DFT results

YRh2 [Fd-3m], r2SCAN structure
functional: LAK + Boltzmann transport with a constant mean free path
remark: the same calculation in r2SCAN missed its lab check
apparent charge-carrier density from the modulus of the mean Hall constant at 295 K: 2.71 ×10²² cm⁻³
Hall mobility μ_H at 295 K per nanometer of mean free path: 1.43 cm2/V·s

N + Tc system (two neutral atoms in free space), lowest electronic state found, head-on collision, by centre-of-mass energy
functional: scalar-relativistic CCSD(T)
remark: not checked against measurements
minimum approach distance at an energy of 1 eV: 1.271 angstrom
minimum approach distance at an energy of 3 eV: 1.232 angstrom
minimum approach distance at an energy of 10 eV: 1.139 angstrom
minimum approach distance at an energy of 30 eV: 1.000 angstrom
minimum approach distance at an energy of 100 eV: 0.811 angstrom
minimum approach distance at an energy of 300 eV: 0.627 angstrom

Cu substituting for one Al atom in the top layer of Al/Co-terminated CoAl(110)
functional: BEEF-vdW on rescaled rev-vdW-DF2 geometries
remark: the same calculation in rev-vdW-DF2 missed its lab check on pure metals
substitution energy of Cu for Al relative to bulk Cu and bulk Al: 1.65 eV
ΔE_seg (this site minus the equivalent site at 4.1 Å depth): -0.16 eV

β-Si3N4(0001) with 6.0 NH2 and 6.0 NH per nm², N atom (in F4H2MoN; bonded to 2 H and Mo) of the adsorbed product of the step N-MoF5* + NH3 → N-MoF4(NH2)* + HF (earlier: MoF6 binds at N-H and loses F as HF), coverage 0.67 per nm²
functional: PBEsol ΔSCF on r²SCAN+rVV10 geometries
remark: not checked against measurements; the product may have lower forms; less sure, as electrons probably drifted into a level that the hole pulls down
shift in N 1s core ionisation energy relative to nitrogen attached to 3 H in NH3 gas: -3.58 eV

glassy InGaZnO4, Zn atom (bonded to 4 O; 3.38 Å from the defect) at interstitial H (charge -1; as H on metal; nearest metals In at 1.9 Å, Zn at 2.1 Å, Ga at 2.1 Å, Zn at 2.3 Å and In at 3.1 Å)
functional: r2SCAN
remark: not checked against measurements; a learned potential made the glass; usually not the lowest form at this charge; without the cell's charged background, about 0.2 eV higher per unit of positive charge; with the core hole its sign may differ
initial-state Zn 1s core-level shift (CLS) from the mean Zn binding energy in the defect-free film: -0.13 eV
initial-state ΔBE(Zn 1s) vs. the same atom without the defect: -0.14 eV

the reaction AlH2(EtCp)* → AlH(EtCp)* + H* on Al/Ni-terminated NiAl(110)
functional: harmonic transition-state theory on r²SCAN+rVV10//rev-vdW-DF2
remark: the same calculation in rev-vdW-DF2 missed its lab check on barriers; no saddle, as the path falls straight to the products
decadic logarithm of the forward rate coefficient in s⁻¹ at 200 °C: 10.6
decadic logarithm of the forward rate coefficient in s⁻¹ at 300 °C: 10.8
decadic logarithm of the forward rate coefficient in s⁻¹ at 400 °C: 10.9
log10 of the backward rate constant in site⁻¹ s⁻¹ at 300 °C and unit coverages: 10.3
log10 of the reactive sticking coefficient at 300 °C: 0.0

WN [Pm-3m], F trapped at a vacancy of W, F next to 3 W, host N displaced off the lattice sites, including the vacancy's formation, F taken from HF with release of H2, removed W referred to the pure element
functional: PBEsol on rescaled r²SCAN geometries
remark: not checked against measurements
dissolution energy neglecting zero-point vibrations: 3.14 eV
dissolution energy with r2SCAN zero-point correction: 3.09 eV

GaAs [F-43m], Sb on Ga's site at the antiphase boundary on (110), after sliding sideways from the ideal structure, charge 0
functional: r²SCAN (VASP)
net atomic charge of Sb from Bader analysis, site nearest the fault plane: 0.3 e
distance from Sb on the site closest to the fault plane to its nearest As neighbor: 2.639 angstrom
Sb off-site displacement (site nearest the fault plane): 0.36 angstrom
Bader charge on Sb in the bulk-like region far from the fault: 0.6 e
distance from Sb to its nearest As neighbor in the bulk-like region far from the fault: 2.733 angstrom
Sb off-site displacement (far from the fault plane): 0.03 angstrom